First-principles data

Crystal, Space group, Method, Result
CrMg30YO32, "P4/mmm, tetragonal", r2SCAN+U, Y 4d orbital occupancy per atom 1.4; EF-referenced center of mass of the occupied Y 4d partial DOS -8.53 eV; Cr 3d orbital occupancy per atom 5.0; EF-referenced center of mass of the occupied Cr 3d partial DOS -1.44 eV; O 2p orbital occupancy per atom 5.5; EF-referenced center of mass of the occupied O 2p partial DOS -7.29 eV
Ge4Te3S, "P2/c, monoclinic", r2SCAN+rVV10, electron effective mass mn* (density of states) 0.54 m₀; effective conduction band density of states (300 K) 9.9e+18 per cm³; splitting between the lowest and second-lowest conduction bands 0.01 eV; mh* 0.099 m₀; hole DOS mass mdh 0.21 m₀; Nv at 300 K 2.4e+18 per cm³
Ti3Co4Ga, R-3m, DFT-r2SCAN, Ga 4p orbital occupancy per atom 2.8; EF-referenced center of mass of the occupied Ga 4p partial DOS -3.50 eV
AmAgFr2Cl6, "Fm-3m, cubic", r2SCAN+rVV10, electron effective mass mn* (density of states) 5.7 m₀; effective conduction band density of states (300 K) 3.4e+20 per cm³; energy of the next same-spin conduction band above the lowest conduction band 0.01 eV; mh* 3.2 m₀; hole DOS mass mdh 4.0 m₀; Nv at 300 K 2e+20 per cm³
NiCuAgF6, "P-1, triclinic", r2SCAN+U, shortest Cu–F bond length 1.87 Å; shortest Ni–F bond length 1.99 Å; shortest Ag–F bond length 2.11 Å
AuCd-type PtMo, -, DFT-r2SCAN, "unscreened Drude plasma frequency ħω_p 5.22 eV; minimum principal-axis bare plasma energy ħω_p,min 3.62 eV; lowest-energy plasmon 12.81 eV; solar absorptance at zero transmittance 38 %; visible transmittance T_vis at a film thickness of 10 nm 13 %; hyperbolic spectral bandwidth Δ(ħω) 0.00 eV"
Al7ZnLa2, "P-4m2, tetragonal", DFT-r2SCAN, average volume of lanthanum atoms by Bader partitioning 23.9 Å^3; average volume of zinc atoms by Bader partitioning 21.4 Å^3; average volume of aluminum atoms by Bader partitioning 19.8 Å^3
NpCs3O2Cl4, "C2/c, monoclinic", r2SCAN+U, O 2p orbital occupancy per atom 4.4; centre of gravity of the occupied O 2p states with respect to the top of the valence band -3.19 eV; Cl 3p orbital occupancy per atom 5.6; centre of gravity of the occupied Cl 3p states with respect to the top of the valence band -2.13 eV
SnIn3Rh4, "I4/mmm, tetragonal", DFT-r2SCAN, principal EFG component Vzz at the Rh site 1.71 ×10²¹ V/m²; η of the EFG at Rh 0.89; principal EFG component Vzz at the Sn site -3.59 ×10²¹ V/m²; η of the EFG at Sn 0.00
Ga2Co3La, "P6/mmm, hexagonal", DFT-r2SCAN, net magnetic moment μ 0.00 μB/atom
Ni4La2Ge3P, "P4mm, tetragonal", DFT-r2SCAN, K0 114 GPa
Zn11MnLa, "C2/m, monoclinic", DFT-r2SCAN, maximum sphere-projected spin moment 3.67 Bohr magnetons